Calculated properties

Crystal; Case; Functional; Remark; Average bond length for the stretching mode [angstrom]
amorphous SiO2 with 4.1 OH per nm²; "band of the antisymmetric Si-O stretch of O bonded to two Si (the higher in wavenumber of 2 such; one mode per cell) at the reacting site after the step O-H* + O-Si(nPr)Cl2* → (O)2Si(nPr)Cl* + HCl (earlier: Si(nPr)Cl3 binds at O-H and loses Cl as HCl), 1.5 nm² cell"; rev-vdW-DF2; "one small patch, and a learned potential made the glass; the product may have lower forms"; 1.643